Computed values

rev-vdW-DF2//r²SCAN+rVV10 predicts that butanethiol adsorbed on amorphous HfO2 with 6.7 F per nm² (1.19 nm² cell) (remark: not checked against measurements; includes a rearrangement of the surface; one patch of a glass that a learned potential made; the slab has a lower form) has an energy change on adsorption of the intact molecule (negative if bound) of -1.18 eV.
r²SCAN with half a core hole predicts that the mean spectrum of 8 random O atoms in am-InGaZnO4 (quenched structure 8, no defects, broadening of 1 eV, energy axis shifted so the ZnO peak matches experiment) (remark: such values missed their lab check; a learned potential made the glass) has an O K-edge absorption onset at a cross section of 0.25 Mb of 532.07 eV, a normalized first moment of the O K-edge XAS spectrum over 528–548 eV of 539.05 eV and an O K-edge NEXAFS peak energy (sole peak) of 535.8 eV.
r2SCAN gives B on C's site next to interstitial F in 4H-SiC in P63mc (in its lowest form at each charge) (remark: not checked against measurements) an E(+/0) - E_VBM of 0.29 eV, a pressure coefficient of ε(+1/0) − E_V of 4 meV/GPa and a pressure coefficient of E_C − ε(+1/0) of -2 meV/GPa.
HSE06 (relaxed in HSE06) gives oxygen interstitial (O_i) in amorphous In2O3 (site that at defect charge 0 hosts a peroxo group, with three O–In bonds of 2.21, 2.45 and 2.57 Å from one O and two of 2.18 and 2.23 Å from the other) (remark: a learned potential made the glass; not checked against measurements, and a related check on crystals missed; the RPA puts such levels lower in energy; one site in one model; the glass itself moved as HSE06 relaxed it) an E_CBM - E(0/2-) of 0.48 eV.
scalar-relativistic MP2 predicts that a two-atom system of uncharged Br and Cd in free space (lowest potential curve found, separated-atom asymptote set to zero) (remark: not checked against measurements) has an energy relative to the separated atoms at R = 1 Å of 191.7 eV, an energy relative to the separated atoms at R = 1.1 Å of 120.4 eV, an energy relative to the separated atoms at R = 1.2 Å of 77.20 eV, an energy relative to the separated atoms at R = 1.3 Å of 50.11 eV, an energy relative to the separated atoms at R = 1.4 Å of 32.58 eV and an energy relative to the separated atoms at R = 1.5 Å of 20.96 eV.
r2SCAN predicts that wurtzite AlN with Sc on 50% of the cation sites ((0001) film at -2% biaxial strain, one quasi-random Al24Sc24N48 cell) (remark: not checked against measurements) has a static relative permittivity ε_r normal to c at constant strain of 10.00 and an ε_33^S (static) of 14.06.
HSE06 on r²SCAN geometries predicts that an O atom (bonded to 1 In, 1 Ga and 2 Zn; 2.67 Å from the defect) at an O vacancy holding one H (charge +1; as H on metal; the missing O was bonded to 1 In, 1 Ga and 1 Zn; nearest metals Zn at 1.8 Å, Ga at 2.0 Å, In at 2.7 Å, Zn at 3.3 Å and Zn at 3.4 Å) in amorphous indium gallium zinc oxide with an atomic ratio of In:Ga:Zn = 5:1:6 (remark: such values missed their lab check; a learned potential made the glass) has a ¹⁷O NMR quadrupolar coupling parameter C_Q of 3.67 MHz.
a collision-limit estimate on ωB97M(2)//PBE0-D3(BJ) predicts that the gas-phase reaction CoCp(CO)(NMe3) → CoCp(CO) + NMe3 (remark: not checked against measurements; a ground state's spin is unsure) has an upper-limit estimate of log10(k_∞ / s⁻¹) at T = 200 °C of 10.8, an upper-limit estimate of log10(k_∞ / s⁻¹) at T = 300 °C of 12.0 and an upper-limit estimate of log10(k_∞ / s⁻¹) at T = 400 °C of 12.9.